First-principles data

At the MACE-MPA-0 (machine-learned potential) level, Al7Ge2Si7 (P3m1) shows an E_f of 0.26 eV per atom. According to PBEsol, Sn3C2Ge (No. 44) has an E_f of 0.66 eV per atom. At the LDA level, Sn5Ge3O8 (No. 8) (remark: doubtful: it includes the strain energy of another functional's geometry) shows an E_f of -1.42 eV per atom. According to MACE-MPA-0 (machine-learned potential), CoAuIn2Al2 (No. 166) has an E_f of -0.21 eV per atom. According to SevenNet-0 (machine-learned potential), L10 NiFe (No. 123) has an E_f of -0.06 eV per atom. According to PBE+D3(BJ), CdI2-type titanium ditelluride has an E_f of -0.70 eV per atom. As measured, it has a formation enthalpy of -50.9 kcal/mol. At the PBE+D3(BJ) level, AgCuBr2 (No. 115) shows an E_f of -0.29 eV per atom. According to PET-MAD-S 1.6 (machine-learned potential), Y4GaSb (No. 166) has an E_f of -0.60 eV per atom. According to revPBE, WReO6 (No. 123) has an E_f of -1.89 eV per atom. According to SCAN, Zr2SSe3 (P-3m1) (remark: doubtful: it includes the strain energy of another functional's geometry) has an E_f of -1.61 eV per atom. According to PBEsol, W3Nb4 (No. 160) has an E_f of 0.35 eV per atom. According to optB88-vdW, Fe2Co3PtNi6 (No. 6) (remark: doubtful: it includes the strain energy of another functional's geometry) has an E_f of -0.03 eV per atom.